When W substituting for Sc in ScZrN2 (space group P4/mmm) (25% W) is calculated with r²SCAN, the lattice parameter a is 3.192 Å, the lattice constant c is 4.502 Å, the average nearest-neighbor distance at the 6-coordinate dopant site is 2.259 Å and the atomic volume change ΔΩ/Ω$_{0}$ is -1.910 %.
We ran PBEsol on phosphorus-site tin (Sn$_{P}$) (site 2 of 2) in ordered InP$_{0.6}$As$_{0.4}$ (space group #12) (on 1 of 9 sublattice sites) and found that its lattice parameter a is 6.788 Å, its lattice parameter b is 3.935 Å, its lattice constant c is 16.42 Å, its average nearest-neighbor distance at the 6-coordinate dopant site is 2.973 Å and its atomic volume change ΔΩ/Ω$_{0}$ is 2.270 %.
When V substituting for Nb in Ti2NbZn (space group P4/mmm) (1 in 8) is calculated with r²SCAN, the lattice parameter a is 4.053 Å, the lattice constant c is 3.924 Å, the average nearest-neighbor distance at the 12-coordinate dopant site is 2.801 Å and the atomic volume change ΔΩ/Ω$_{0}$ is -0.932 %.
We ran r²SCAN on palladium-site gold (Au$_{Pd}$) in SnPdBaSi$_{2}$ (space group #107) (on 1 of 5 sublattice sites) and found that its lattice parameter a is 4.646 Å, its lattice constant c is 10.54 Å, its average nearest-neighbor distance at the 5-coordinate dopant site is 2.650 Å and its atomic volume change ΔΩ/Ω$_{0}$ is 0.903 %.
When calcium-site sodium (Na$_{Ca}$) in RhAgCaH$_{6}$ (space group #216) (on 1 of 8 sublattice sites) is calculated with r²SCAN, the lattice parameter a is 6.996 Å, the average nearest-neighbor distance at the 12-coordinate dopant site is 2.479 Å and the atomic volume change ΔΩ/Ω$_{0}$ is -0.650 %.
When AlFeSi (space group #107) is calculated with PBEsol, the lattice parameter a is 3.039 Å and the lattice constant c is 7.791 Å.
When aluminum-site silicon (Si$_{Al}$) in Al$_{3}$AgTi$_{2}$ (space group #166) (on 1 of 12 sublattice sites) is calculated with r²SCAN, the lattice parameter a is 5.197 Å, the lattice constant c is 12.35 Å, the average nearest-neighbor distance at the 6-coordinate dopant site is 2.570 Å and the atomic volume change ΔΩ/Ω$_{0}$ is -1.182 %.
When CV2 (space group P-3m1) is calculated with r²SCAN, the lattice parameter a is 2.880 Å, the lattice constant c is 4.502 Å, the theoretical density is 5.847 g/cm^3, the nearest-neighbor distance averaged over all atoms is 2.021 Å and the mean interatomic distance between carbon and its 6 nearest neighbouring atoms is 2.021 Å. In experiments on CV2 (P-3m1), a = 2.906, c = 4.597 Å (Mo2C type, pseudohexagonal) and the density is 5.75 g/cm³ (Mo2C type, x-ray).
When AlZn$_{2}$Au$_{2}$ (space group #13) is calculated with r²SCAN, the lattice parameter a is 4.369 Å, the lattice parameter b is 9.008 Å and the lattice constant c is 6.097 Å.
When As substituting for Si in ZnSiO3 (space group Ibam) (1 in 8) is calculated with HSE06, the lattice parameter a is 9.326 Å, the lattice parameter b is 10.68 Å, the lattice constant c is 5.607 Å, the average nearest-neighbor distance at the 4-coordinate dopant site is 1.785 Å and the atomic volume change ΔΩ/Ω$_{0}$ is -0.413 %.
When AuCs$_{4}$Br$_{3}$ (space group #65) is calculated with HSE06, the lattice parameter a is 10.44 Å, the lattice parameter b is 14.76 Å, the lattice constant c is 5.214 Å, the theoretical density is 4.003 g/cm^3, the nearest-neighbor distance averaged over all atoms is 3.678 Å and the mean interatomic distance between gold and its 6 nearest neighbouring atoms is 3.710 Å.
When LaCaBa (space group #129) is calculated with r²SCAN, the lattice parameter a is 4.029 Å and the lattice constant c is 17.71 Å.
We ran r²SCAN on bismuth-site lead (Pb$_{Bi}$) in Y$_{4}$GeBiSe$_{2}$ (space group #10) (on 1 of 4 sublattice sites) and found that its lattice parameter a is 7.265 Å, its lattice parameter b is 4.213 Å, its lattice constant c is 7.344 Å, its average nearest-neighbor distance at the 6-coordinate dopant site is 2.997 Å and its atomic volume change ΔΩ/Ω$_{0}$ is 0.105 %.
We ran r²SCAN on ruthenium-site cobalt (Co$_{Ru}$) (site 2 of 4) in Ni$_{3}$Ru$_{7}$ (space group #187) (x_Co = 4.76%) and found that its lattice parameter a is 2.665 Å, its lattice constant c is 20.66 Å, its average nearest-neighbor distance at the 12-coordinate dopant site is 2.631 Å and its atomic volume change ΔΩ/Ω$_{0}$ is -0.697 %.
We ran r²SCAN on Te substituting for S in ScInS2 (space group P63/mmc) (1 in 16) (remark: doubtful: the cells may differ in a second way, such as a distortion that only some of them made, so their differences needn't come from the stated change) and found that its lattice parameter a is 3.757 Å, its lattice constant c is 15.35 Å, its average nearest-neighbor distance at the 3-coordinate dopant site is 2.962 Å and its atomic volume change ΔΩ/Ω$_{0}$ is 4.122 %.
When AgRh$_{3}$Ca$_{2}$O$_{8}$ (space group #160) is calculated with r²SCAN, the lattice parameter a is 6.264 Å and the lattice constant c is 15.92 Å.